Computed values

| formula | system | method | remark | Zn 2p chemical shift in binding energy, referenced to the average of all Zn sites in the defect-free film [eV] |
|---|---|---|---|---|
| low-density a-InGaZnO<sub>4</sub> (ρ = 5.24 g/cm³) | Zn atom (with a share of the trapped electrons; neighbours O at 1.95, 1.99 and 2.03 Å; nearest metal Ga at 2.47 Å; 1.5 Å from the defect) at an O vacancy holding one H (charge -1; as H on metal; the missing O was bonded to 2 Ga and 1 Zn; nearest metals Zn at 1.5 Å, Ga at 1.7 Å, Ga at 2.1 Å, In at 3.3 Å and In at 3.8 Å) | r2SCAN ΔSCF | not checked against measurements; a learned potential made the glass; metals trap two of the electrons, and in HSE06 such forms are almost never as stable as charge +1; without the cell's charged background, about 0.2 eV higher per unit of positive charge | -0.43 |